Simulation summary

Task: estimate the LAK on r2SCAN geometries result for an O atom (bonded to 3 In at 2.04 to 2.10 Å) in non-crystalline InGaZnO4 (melt-quench model no. 4, without defects) (remark: such values missed their lab check; a learned potential made the glass).
Answer: ¹⁷O C_Q 4.51 MHz

Task: estimate the ωB97M-V//r2SCAN+rVV10 result for the reaction O-SiH(NMe2)2* + N2O → O-Si(NMe2)2(OH)* + N2 (oxidant's insertion; following O-H* + SiH(NMe2)3 → O-SiH(NMe2)2* + HNMe2; the grafted Si is bonded to one O of the surface) on SiO2(101) surface (α-cristobalite) bearing 4.9 OH/nm² as single silanols (surface supercell of 1.63 nm²) (remark: not checked against measurements).
Answer: E_ads of the unreacted molecule (negative = bound) -0.36 eV, energy of the separated products relative to the separated reactants -4.63 eV, reaction energy for the lowest-energy site found, between separated reactants and separated products -4.81 eV, reaction energy ΔE, separated reactants → adsorbed products (before desorption) -4.79 eV and ΔE_des of the gaseous product 0.17 eV